r2SCAN run on In-Ga-Zn oxide (amorphous, 3:1:1 metal atomic ratio), O atom (bonded to 3 In and 1 Zn; 3.42 Å from the defect) at an O vacancy (charge +2; the missing O was bonded to 2 In and 2 Zn; nearest metals Zn at 2.2 Å, In at 2.5 Å, Zn at 2.6 Å, In at 2.7 Å and Zn at 3.6 Å) (remark: not checked against measurements; a learned potential made the glass; without the cell's charged background, about 0.2 eV higher per unit of positive charge; with the core hole its sign may differ) finished: O 1s BE shift (initial state only) vs. mean O BE of the defect-free film = 0.10 eV, initial-state chemical shift of the O 1s XPS binding energy from the same atom's defect-free value = 0.21 eV
r2SCAN run on Ga-Zn-O in the amorphous phase (Ga:Zn at. ratio 2:1), O atom (of a hydroxyl; neighbours Zn at 1.85 Å (which has 4 O), Zn at 1.95 Å (3 O); H at 0.988 Å; 0.99 Å from the defect) at interstitial H (charge -1; as a hydroxyl; nearest metals Zn at 2.3 Å, Ga at 2.4 Å, Ga at 2.5 Å, Zn at 2.6 Å and Ga at 3.3 Å) (remark: not checked against measurements; a learned potential made the glass; it may ionize in a larger cell; metals trap two of the electrons; without the cell's charged background, about 0.2 eV higher per unit of positive charge; with the core hole its sign may differ) finished: O 1s BE shift (initial state only) vs. mean O BE of the defect-free film = -0.48 eV, initial-state chemical shift of the O 1s XPS binding energy from the same atom's defect-free value = -0.85 eV
r2SCAN run on amorphous In-Zn oxide (In:Zn = 1:3), O atom (bonded to 4 Zn; 3.20 Å from the defect) at interstitial H (charge -1; as H on metal; nearest metals Zn at 1.6 Å, Zn at 1.7 Å, Zn at 2.8 Å, Zn at 3.1 Å and Zn at 3.2 Å) (remark: not checked against measurements; a learned potential made the glass; usually not the lowest form at this charge; includes a lasting rearrangement of the glass; without the cell's charged background, about 0.2 eV higher per unit of positive charge; with the core hole its sign may differ) finished: O 1s BE shift (initial state only) vs. mean O BE of the defect-free film = 0.18 eV, initial-state chemical shift of the O 1s XPS binding energy from the same atom's defect-free value = 0.15 eV
r2SCAN run on amorphous In-Zn oxide (In:Zn = 1:2), O atom (bonded to 2 In and 3 Zn; 3.95 Å from the defect) at interstitial H (charge +1; as a hydroxyl; nearest metals Zn at 2.4 Å, Zn at 2.5 Å, Zn at 2.5 Å, In at 2.6 Å and Zn at 2.6 Å) (remark: not checked against measurements; a learned potential made the glass; without the cell's charged background, about 0.2 eV higher per unit of positive charge; with the core hole its sign may differ) finished: O 1s BE shift (initial state only) vs. mean O BE of the defect-free film = 0.05 eV, initial-state chemical shift of the O 1s XPS binding energy from the same atom's defect-free value = 0.13 eV
r2SCAN run on In-Zn-O in the amorphous phase (In:Zn at. ratio 1:5), O atom (neighbours Zn at 1.93 Å (which has 4 O), Zn at 2.04 Å (4 O), Zn at 2.07 Å (4 O), In at 2.18 Å (5 O)), defect-free, quenched sample 3 (remark: not checked against measurements; a learned potential made the glass) finished: O 1s BE shift (initial state only) vs. mean O BE of the defect-free film = -0.34 eV
r2SCAN run on amorphous In-Ga oxide (In:Ga = 1:5), O atom (bonded to 3 Ga; 2.73 Å from the defect) at an O vacancy (charge 0; the missing O was bonded to 3 Ga; nearest metals Ga at 1.5 Å, Ga at 1.5 Å, Ga at 3.4 Å, Ga at 3.7 Å and Ga at 3.7 Å) (remark: not checked against measurements; a learned potential made the glass; includes a lasting rearrangement of the glass; with the core hole its sign may differ) finished: O 1s BE shift (initial state only) vs. mean O BE of the defect-free film = 0.14 eV, initial-state chemical shift of the O 1s XPS binding energy from the same atom's defect-free value = -0.37 eV
r2SCAN run on In-Zn-O in the amorphous phase (In:Zn at. ratio 1:1), O atom (bonded to 2 In and 2 Zn; 2.91 Å from the defect) at an O vacancy (charge 0; the missing O was bonded to 2 In and 2 Zn; nearest metals Zn at 1.7 Å, In at 1.8 Å, In at 2.1 Å, Zn at 2.3 Å and Zn at 3.0 Å) (remark: not checked against measurements; a learned potential made the glass; with the core hole its sign may differ) finished: O 1s BE shift (initial state only) vs. mean O BE of the defect-free film = -0.26 eV, initial-state chemical shift of the O 1s XPS binding energy from the same atom's defect-free value = 0.03 eV
r2SCAN run on In-Ga-Zn oxide (amorphous, 1:3:6 metal atomic ratio), O atom (bonded to 2 Ga and 2 Zn; 2.59 Å from the defect) at an O vacancy holding one H (charge -1; as H on metal; the missing O was bonded to 1 Ga and 3 Zn; nearest metals Zn at 1.7 Å, Ga at 1.8 Å, Zn at 2.1 Å, Zn at 2.1 Å and Ga at 3.4 Å) (remark: not checked against measurements; a learned potential made the glass; it may ionize in a larger cell; metals trap two of the electrons, and in HSE06 such forms are almost never as stable as charge +1; without the cell's charged background, about 0.2 eV higher per unit of positive charge; with the core hole its sign may differ) finished: O 1s BE shift (initial state only) vs. mean O BE of the defect-free film = 0.02 eV, initial-state chemical shift of the O 1s XPS binding energy from the same atom's defect-free value = 0.07 eV
r2SCAN run on amorphous In-Ga-Zn oxide (In:Ga:Zn = 3:2:1), O atom (bonded to 2 In, 1 Ga and 1 Zn; 2.79 Å from the defect) at interstitial H (charge -1; as H on metal; nearest metals Zn at 1.8 Å, In at 1.8 Å, In at 2.7 Å, Zn at 3.3 Å and Zn at 3.3 Å) (remark: not checked against measurements; a learned potential made the glass; usually not the lowest form at this charge; without the cell's charged background, about 0.2 eV higher per unit of positive charge; with the core hole its sign may differ) finished: O 1s BE shift (initial state only) vs. mean O BE of the defect-free film = -0.07 eV, initial-state chemical shift of the O 1s XPS binding energy from the same atom's defect-free value = -0.11 eV
r2SCAN run on amorphous InGaZnO4 of low density (4.75 g/cm³), O atom (bonded to 2 In and 1 Ga; 3.85 Å from the defect) at two interstitial H from a split H2 (charge 0; as one H on metal and a hydroxyl; the metals nearest to either H are Zn at 1.9 Å, In at 1.9 Å, Ga at 2.4 Å, In at 2.5 Å and Zn at 3.2 Å) (remark: not checked against measurements; a learned potential made the glass; with the core hole its sign may differ) finished: O 1s BE shift (initial state only) vs. mean O BE of the defect-free film = 0.14 eV, initial-state chemical shift of the O 1s XPS binding energy from the same atom's defect-free value = 0.28 eV
r2SCAN run on In-Ga-O in the amorphous phase (In:Ga at. ratio 1:2), O atom (bonded to 1 In and 2 Ga; 3.63 Å from the defect) at an O vacancy (charge 0; the missing O was bonded to 1 In and 2 Ga; nearest metals Ga at 1.5 Å, In at 1.5 Å, Ga at 2.5 Å, Ga at 3.3 Å and In at 3.4 Å) (remark: not checked against measurements; a learned potential made the glass; with the core hole its sign may differ) finished: O 1s BE shift (initial state only) vs. mean O BE of the defect-free film = -0.03 eV, initial-state chemical shift of the O 1s XPS binding energy from the same atom's defect-free value = -0.07 eV
r2SCAN run on In-Ga-O in the amorphous phase (In:Ga at. ratio 1:1), O atom (bonded to 1 In and 2 Ga; 2.70 Å from the defect) at interstitial H (charge -1; as H on metal; nearest metals In at 1.8 Å, Ga at 2.9 Å, Ga at 3.0 Å, Ga at 3.2 Å and Ga at 3.3 Å) (remark: not checked against measurements; a learned potential made the glass; usually not the lowest form at this charge; without the cell's charged background, about 0.2 eV higher per unit of positive charge; with the core hole its sign may differ) finished: O 1s BE shift (initial state only) vs. mean O BE of the defect-free film = 0.14 eV, initial-state chemical shift of the O 1s XPS binding energy from the same atom's defect-free value = -0.10 eV